First-principles data

Calculations on lanthanum scandium rhodium oxide (La<sub>2</sub>ScRhO<sub>6</sub>) (P2<sub>1</sub>/c) with DFT-r2SCAN yield a Bader partial charge averaged over La sites of 2.14 e, a Bader partial charge averaged over Sc sites of 2.04 e, a Bader partial charge averaged over Rh sites of 1.35 e and a Bader partial charge averaged over O sites of -1.28 e.

Calculations on lanthanum zinc nitride (LaZn<sub>3</sub>N<sub>3</sub>) (P6<sub>3</sub>/mmc) with DFT-r2SCAN yield a Bader partial charge averaged over La sites of 1.78 e, a Bader partial charge averaged over Zn sites of 1.00 e and a Bader partial charge averaged over N sites of -1.60 e.

With DFT-r2SCAN, we obtain for Sc2Ir4GaAl (P4/mmm) a Bader partial charge averaged over Sc sites of 1.60 e, a Bader partial charge averaged over Ir sites of -1.49 e, a Bader partial charge averaged over Ga sites of 0.66 e and a Bader partial charge averaged over Al sites of 2.10 e.

With DFT-r2SCAN, we obtain for the Ca-Mg-Pd compound Ca<sub>3</sub>MgPd<sub>4</sub> (P4/mmm) a Bader partial charge averaged over Ca sites of 1.32 e, a Bader partial charge averaged over Mg sites of 1.56 e and a Bader partial charge averaged over Pd sites of -1.38 e.

With DFT-r2SCAN, we obtain for the La-Au-Zn compound LaAuZn<sub>2</sub> (Cmcm) a Bader partial charge averaged over La sites of 1.48 e, a Bader partial charge averaged over Au sites of -1.24 e and a Bader partial charge averaged over Zn sites of -0.12 e.

With DFT-r2SCAN, we obtain for LiNpNSe (R-3m) a Bader partial charge averaged over Li sites of 0.87 e, a Bader partial charge averaged over Np sites of 2.11 e, a Bader partial charge averaged over N sites of -1.55 e and a Bader partial charge averaged over Se sites of -1.43 e.

With DFT-r2SCAN, we obtain for Ca2NiCu (P21/m) a Bader partial charge averaged over Ca sites of 1.29 e, a Bader partial charge averaged over Ni sites of -1.39 e and a Bader partial charge averaged over Cu sites of -1.19 e.

With r2SCAN+U, we obtain for NiIn(BO<sub>3</sub>)<sub>2</sub> (P-1) a Bader partial charge averaged over Ni sites of 1.55 e, a Bader partial charge averaged over In sites of 2.06 e, a Bader partial charge averaged over B sites of 2.42 e and a Bader partial charge averaged over O sites of -1.41 e.

With r2SCAN+rVV10, we obtain for Ra<sub>6</sub>Se<sub>5</sub>S (C2/m) a Bader partial charge averaged over Ra sites of 1.48 e, a Bader partial charge averaged over Se sites of -1.47 e and a Bader partial charge averaged over S sites of -1.50 e.

With DFT-r2SCAN, we obtain for Ti3Pt3Al2 (P63/mcm) a Bader partial charge averaged over Ti sites of 1.41 e, a Bader partial charge averaged over Pt sites of -2.65 e and a Bader partial charge averaged over Al sites of 1.86 e.

Calculations on the Ba-In compound Ba<sub>5</sub>In<sub>3</sub> (P4/ncc) with DFT-r2SCAN yield a Bader partial charge averaged over Ba sites of 1.03 e and a Bader partial charge averaged over In sites of -1.71 e.

Calculations on KMnSnCl5 (C2/c) with r2SCAN+U+rVV10 yield a Bader partial charge averaged over K sites of 0.88 e, a Bader partial charge averaged over Mn sites of 1.41 e, a Bader partial charge averaged over Sn sites of 1.36 e and a Bader partial charge averaged over Cl sites of -0.73 e.